Computed values

Cu in Fm-3m, free-standing 3.1 nm thick (111) film, 15 atomic layers
functional: PBEsol on rescaled r2SCAN geometries
remark: not checked against measurements
energy ΔE above the bulk crystalline phase (T = 0 K): 0.074 eV per atom
energy relative to bulk, normalised to the nominal surface area (T = 0 K): 1.62 J/m2

cubic Al3Sc in Pm-3m, No. 221, freestanding nanowire (growth direction [110], diameter 0.78 nm), Al12Sc4 per period, 16 atoms in total
functional: PBEsol on rescaled r2SCAN geometries
remark: not checked against measurements
energy ΔE above the bulk crystalline phase (T = 0 K): 0.879 eV per atom
energy relative to bulk, normalised to the nominal surface area (T = 0 K): 1.61 J/m2

tetragonal TaP in I4_1md, No. 109, freestanding 1.14-nm-thick (001)-oriented thin film, 8 atomic layers thick, inequivalent surfaces, Ta termination on top
functional: r2SCAN meta-GGA
remark: not checked against measurements; magnetic here, unlike the bulk, perhaps spuriously
energy ΔE above the bulk crystalline phase (T = 0 K): 0.446 eV per atom
energy relative to bulk, normalised to the nominal surface area (T = 0 K): 2.59 J/m2

orthorhombic TiSi in Pnma, No. 62, freestanding nanowire (growth direction [010], diameter 0.45 nm), Ti2Si2 per period, 4 atoms in total
functional: PBEsol on rescaled r2SCAN geometries
remark: not checked against measurements
energy ΔE above the bulk crystalline phase (T = 0 K): 2.085 eV per atom
energy relative to bulk, normalised to the nominal surface area (T = 0 K): 2.60 J/m2